Within AM05, TiAl3-type Pd3In (I4/mmm) (-3% uniaxial strain along [100]) is found to have a density of states within about 0.2 eV of the Fermi energy of 0.467 states/eV per atom and a ⟨vF⟩ of 5.788 10⁵ m/s. As1 In4 Sb3 (I222) was studied in DFT-r2SCAN, where its density of states within about 0.2 eV of the Fermi energy equals 0.392 states/eV per atom. Ru5Mo3 intermetallic (P4/mmm) (on the lattice of W5Mo3) was studied in LAK, where its density of states within about 0.2 eV of the Fermi energy equals 0.815 states/eV per atom. ScSi2 (scandium disilicide) (Cmcm) (+1.5% shear strain between [010] and [100]) was studied in r²SCAN+D3(BJ), where its density of states within about 0.2 eV of the Fermi energy equals 0.346 states/eV per atom, its total energy per atom referenced to zero strain equals 1.023 meV per atom and its shear stress equals 1.308 GPa. Co3CuAl4 intermetallic (P2/m) was studied in DFT-PBEsol, where its density of states within about 0.2 eV of the Fermi energy equals 0.555 states/eV per atom. WNi2 intermetallic (I4/mmm) (on the lattice of NbNi2) was studied in DFT-PBEsol, where its density of states within about 0.2 eV of the Fermi energy equals 0.665 states/eV per atom, its ⟨vF⟩ equals 1.702 10⁵ m/s, its elastic modulus C11 equals 219.9 GPa, its elastic modulus C12 equals 240.2 GPa, its elastic modulus C13 equals 145.3 GPa and its elastic modulus C33 equals 414.4 GPa. Within DFT (LDA), A15 Ta3Au is found to have a density of states within about 0.2 eV of the Fermi energy of 1.492 states/eV per atom. La4In2O (I4/mmm) was studied in r²SCAN+D3(BJ)-ATM, where its density of states within about 0.2 eV of the Fermi energy equals 0.599 states/eV per atom. P2 Te1 (P-3m1) (at 1 GPa) was studied in optB88-vdW, where its density of states within about 0.2 eV of the Fermi energy equals 0.172 states/eV per atom. Within SG4, NbMo2Pt2Al4 intermetallic (C222) (at 4 GPa) is found to have a density of states within about 0.2 eV of the Fermi energy of 0.790 states/eV per atom. S1 Sc2 Te2 (R-3m) (-0.8% biaxial strain in the (0001) plane) was studied in r²SCAN+rVV10, where its density of states within about 0.2 eV of the Fermi energy equals 0.070 states/eV per atom, its total energy per atom referenced to zero strain equals 1.310 meV per atom and its average of the two in-plane principal stresses (tension taken as positive) equals -0.849 GPa. NbGe2 (niobium digermanide) (I4/mmm) (+1.5% biaxial strain in the (001) plane) was studied in DFT (LDA), where its density of states within about 0.2 eV of the Fermi energy equals 0.342 states/eV per atom and its ⟨vF⟩ equals 6.545 10⁵ m/s. TaNbPtS6 (Cm) was studied in r²SCAN+D3(BJ), where its density of states within about 0.2 eV of the Fermi energy equals 0.429 states/eV per atom. WAl2 (P6422) (at 4 GPa) was studied in SG4, where its density of states within about 0.2 eV of the Fermi energy equals 0.720 states/eV per atom. Pb3 Se1 Te2 (Cmmm) was studied in DFT-r2SCAN, where its density of states within about 0.2 eV of the Fermi energy equals 0.415 states/eV per atom. Within DFT-PBEsol, Cs2CuCl3Br (I4mm) is found to have a density of states within about 0.2 eV of the Fermi energy of 0.479 states/eV per atom, a Voigt–Reuss–Hill shear modulus of 6.88 GPa, a Hill-averaged Young's modulus of 18.32 GPa, an elastic modulus C11 of 29.15 GPa, an elastic modulus C12 of 16.58 GPa and an elastic modulus C13 of 10.45 GPa. As2 N2 Ni1 Sn1 Th2 (P-4m2) was studied in rSCAN, where its density of states within about 0.2 eV of the Fermi energy equals 0.152 states/eV per atom. Pt2Fe5Pd3 intermetallic (P2/m) was studied in DFT-r2SCAN, where its density of states within about 0.2 eV of the Fermi energy equals 0.626 states/eV per atom, its spin polarisation of the electronic states near the Fermi level equals -60.37 % and its maximum site-projected spin moment equals 3.244 Bohr magnetons. PdPt5 intermetallic (C2/m) (at 7.5 GPa) was studied in DFT-r2SCAN, where its density of states within about 0.2 eV of the Fermi energy equals 1.653 states/eV per atom. B1 In3 N2 P2 (P3m1) (-1.2% biaxial strain in the (0001) plane) was studied in DFT-r2SCAN, where its density of states within about 0.2 eV of the Fermi energy equals 0.087 states/eV per atom, its total energy per atom referenced to zero strain equals 3.365 meV per atom and its average of the two in-plane principal stresses (tension taken as positive) equals -2.446 GPa. As1 B1 Ga4 N4 (R3m) (at 1 GPa) was studied in r²SCAN+rVV10, where its density of states within about 0.2 eV of the Fermi energy equals 0.109 states/eV per atom. Mn2Co4AlSn intermetallic (R-3m) was studied in DFT-PBEsol, where its density of states within about 0.2 eV of the Fermi energy equals 0.423 states/eV per atom, its spin polarisation of the electronic states near the Fermi level equals 82.11 %, its Voigt–Reuss–Hill shear modulus equals 98.06 GPa, its Hill-averaged Young's modulus equals 253.3 GPa, its elastic modulus C11 equals 364.8 GPa and its elastic modulus C12 equals 134.9 GPa. Ti3CoPt2Si3 (P3m1) was studied in vdW-DF, where its density of states within about 0.2 eV of the Fermi energy equals 0.534 states/eV per atom. Si (Pm-3m) was studied in DFT-PBEsol, where its density of states within about 0.2 eV of the Fermi energy equals 0.422 states/eV per atom and its ⟨vF⟩ equals 13.32 10⁵ m/s.